vapor-phase conversion of SnCl2 and AlH(CH3)2 into SnHCl and Al(CH3)2Cl by exchange of ligands by ωB97X-D3(BJ) -> Sn-H distance (new bond in the first product) 1.77 Å, Sn-H Mayer bond order (new bond in the first product) 0.96, Hirshfeld charge on the Sn in the first product 0.39 e, Al-Cl distance (new bond in the second product) 2.11 Å, Al-Cl Mayer bond order (new bond in the second product) 1.14, Hirshfeld charge on the Al in the second product 0.58 e